Calculated properties

Sr2PtSe (R-3m) by DD-RSH-CAM -> calculated lowest direct bandgap 2.095 eV
KAgF2 (potassium silver fluoride) (R-3m) by r²SCAN+D4 -> calculated lowest direct bandgap 3.817 eV
Pd3PtAg2S6 (palladium platinum silver sulfide) (P-3m1), external pressure of 16 GPa by r²SCAN+SOC -> calculated lowest direct bandgap 0.210 eV
Cd2Sn3O8 (C2/m), at 6 GPa by HSE06 -> calculated lowest direct bandgap 3.187 eV